DFT results

1. Ti4Co3Cu (Pmmm), strained +4.5% in shear between [100] and [010]: PBEsol+SOC mean density of states in a window of roughly ±0.2 eV centred on E_F 1.104 states/eV per atom, largest single-atom μ_orb (magnitude) 0.027 μB
2. Hf5Cd (P4/mmm), uniaxial strain ε = -1% along [100]: HSE06 mean density of states in a window of roughly ±0.2 eV centred on E_F 0.778 states/eV per atom, strain energy per atom 1.096 meV atom⁻¹, uniaxial stress (tension positive) -1.545 GPa
3. hexagonal Co3N, (11-20) in-plane biaxial strain of -2.25%: MS1 mean density of states in a window of roughly ±0.2 eV centred on E_F 0.551 states/eV per atom, degree of spin polarisation around E_F -11.29 %, largest local magnetic moment (spin contribution) 1.110 μB
4. Rh2AgZn3 (Cmmm): revTPSS mean density of states in a window of roughly ±0.2 eV centred on E_F 0.160 states/eV per atom
5. ZrPtGeSi (Pmn21): HSE12s mean density of states in a window of roughly ±0.2 eV centred on E_F 0.232 states/eV per atom
6. Ti4PdHg (P4/mmm): HSE06 mean density of states in a window of roughly ±0.2 eV centred on E_F 0.489 states/eV per atom
7. SrNi2Al (R-3m): SCAN+rVV10 mean density of states in a window of roughly ±0.2 eV centred on E_F 0.538 states/eV per atom, avg. Fermi velocity v_F 4.439 10⁵ m/s
8. ordered Hf0.5Zr0.5B (P4/mmm): LDA mean density of states in a window of roughly ±0.2 eV centred on E_F 0.553 states/eV per atom, avg. Fermi velocity v_F 6.598 10⁵ m/s
9. TiSTe (P-3m1), -4.5% biaxial strain in the (0001) plane, other dimensions held: TM mean density of states in a window of roughly ±0.2 eV centred on E_F 0.502 states/eV per atom
10. TaZn7 (Fm-3m): r2SCAN mean density of states in a window of roughly ±0.2 eV centred on E_F 0.251 states/eV per atom
11. Sb2Se (P4/nmm): HSE12+SOC mean density of states in a window of roughly ±0.2 eV centred on E_F 0.305 states/eV per atom
12. La2InGa3Al4 (Amm2), uniaxial strain ε = +0.8% along [001]: PBEsol+SOC mean density of states in a window of roughly ±0.2 eV centred on E_F 0.515 states/eV per atom
13. TaPdGe (P6_3mc): MVS mean density of states in a window of roughly ±0.2 eV centred on E_F 0.595 states/eV per atom
14. VSe (P6_3/mmc): r2SCAN-L (remark: not the ground state) mean density of states in a window of roughly ±0.2 eV centred on E_F 0.346 states/eV per atom, avg. Fermi velocity v_F 3.013 10⁵ m/s, degree of spin polarisation around E_F 3.02 %, largest local magnetic moment (spin contribution) 2.512 μB
15. Ba2HfFeO6 (Fm-3m): BEEF-vdW mean density of states in a window of roughly ±0.2 eV centred on E_F 0.191 states/eV per atom, degree of spin polarisation around E_F 76.17 %, largest local magnetic moment (spin contribution) 3.326 μB
16. ScRhPtSn (I-4m2): LDA mean density of states in a window of roughly ±0.2 eV centred on E_F 0.347 states/eV per atom, avg. Fermi velocity v_F 3.089 10⁵ m/s